Computed values

PBEsol predicts that TiNiSi in F-43m (lattice parameters set to VNiSi values) has a mean NN distance of 2.347 Å and an average Ti-site bond length (4 nearest neighbors) of 2.347 Å. PBEsol predicts that TiOHCl in Pmm2 (under biaxial strain of +1.6% in the (001) plane, other dimensions fixed) has a mean NN distance of 1.657 Å, a smallest first-neighbour distance of hydrogen of 0.994 Å and a largest H–ligand distance in the first coordination shell of 0.994 Å. PBE predicts that YLuSbBi in R3m (on the lattice of YLuAsBi) has a mean NN distance of 2.984 Å and an average Sb-site bond length (6 nearest neighbors) of 2.981 Å. PBEsol gives β-tridymite SiO2 in P63/mmc (+2% biaxial strain in the (0001) plane, other dimensions held) a mean NN distance of 1.629 Å, a smallest first-neighbour distance of silicon of 1.623 Å and a largest Si–ligand distance in the first coordination shell of 1.634 Å. PBE predicts that L1₁-ordered PtCu (uniaxial strain ∥ [0001]: +2%, transverse dimensions constant) has a mean NN distance of 2.716 Å, a smallest first-neighbour distance of copper of 2.716 Å and a largest Cu–ligand distance in the first coordination shell of 2.736 Å. PBEsol gives AgInCuSn in Pmn21 (+3.6% shear strain between [100] and [010]) a mean NN distance of 2.689 Å, a smallest first-neighbour distance of tin of 2.710 Å and a largest Sn–ligand distance in the first coordination shell of 3.390 Å. PBE gives a two-dimensional (2D) nanosheet of GeO a mean NN distance of 1.968 Å, a thickness t measured between outermost atomic centres of 2.243 Å, a unit-cell edge length a of 3.006 Å, a unit-cell parameter b of 4.641 Å and an average O-site bond length (3 nearest neighbors) of 1.968 Å. PBE predicts that ordered Ba$_{0.5}$Sr$_{0.5}$TiO$_{3}$ in Cm (sheared by +1.8% between the [100] and [010] axes) has a mean NN distance of 2.049 Å, a smallest first-neighbour distance of strontium of 2.666 Å and a largest Sr–ligand distance in the first coordination shell of 2.987 Å. r2SCAN+D3(BJ) gives LiCl in I4/mmm (remark: doubtful) a mean NN distance of 2.435 Å and a minimum Li–neighbor distance d$_{min}$ of 2.435 Å. PBE predicts that ordered Mo$_{0.5}$W$_{0.5}$Ru$_{2}$Co in P-6m2 (under biaxial strain of +2% in the (0001) plane, other dimensions fixed) has a mean NN distance of 2.634 Å, a smallest first-neighbour distance of cobalt of 2.601 Å and a largest Co–ligand distance in the first coordination shell of 2.788 Å. r2SCAN predicts that Ti$_{3}$Ni$_{4}$ in R-3 (sheared by +1.12% between the [11-20] and [1-100] axes) has a mean NN distance of 2.431 Å, a smallest first-neighbour distance of titanium of 2.420 Å and a largest Ti–ligand distance in the first coordination shell of 2.910 Å. PBE+D3(BJ) predicts that TiMoS2Se2 in P3m1 (+1.5% uniaxial strain along [11-20], other dimensions held) has a mean NN distance of 2.465 Å, a smallest first-neighbour distance of sulfur of 2.399 Å and a largest S–ligand distance in the first coordination shell of 2.434 Å. PBE predicts that GaIn$_{2}$BP$_{4}$ in Pm (sheared by +1.5% between the [010] and [001] axes) has a mean NN distance of 2.234 Å, a smallest first-neighbour distance of gallium of 2.353 Å and a largest Ga–ligand distance in the first coordination shell of 2.568 Å. PBEsol gives Hf$_{2}$RhGa in Pmmm (lattice parameters set to Ti$_{2}$RhGa values) a mean NN distance of 2.718 Å and an average Hf-site bond length (12 nearest neighbors) of 2.754 Å. PBEsol predicts that Fe12Pt3Pd in I4/mmm (+2% uniaxial strain along [001], other dimensions held) has a mean NN distance of 2.589 Å, a smallest first-neighbour distance of iron of 2.588 Å and a largest Fe–ligand distance in the first coordination shell of 2.631 Å. PBEsol gives NbP in I4$_{1}$md (under biaxial strain of -3% in the (110) plane, other dimensions fixed) a mean NN distance of 2.444 Å, a smallest first-neighbour distance of niobium of 2.444 Å and a largest Nb–ligand distance in the first coordination shell of 2.510 Å.